Computed values

rhombohedral Ti3TaWC5 [R3m], neutral antisite Ti on the Ta sublattice (TiTa), relative to the pure elements, supercell of 40 atoms | r2SCAN | formation energy E_f -0.66 eV
rhombohedral TiRu4NiAl2 [R-3m], neutral Al vacancy defect (VAl), relative to the pure elements, supercell of 32 atoms | HSE06 (remark: doubtful: it includes the strain energy of another functional's geometry) | formation energy E_f 5.93 eV
tetragonal ordered Ru2ZnSn0.5Ge0.5 [P4/mmm], neutral Zn vacancy defect (VZn) (14-fold site), relative to the pure elements, supercell of 32 atoms | r2SCAN | formation energy E_f 1.97 eV
tetragonal Ba5Au2O8 [I4/mmm], neutral O vacancy defect (VO), relative to the pure elements, supercell of 30 atoms | MACE-MPA-0 (machine-learned potential) | formation energy E_f 2.42 eV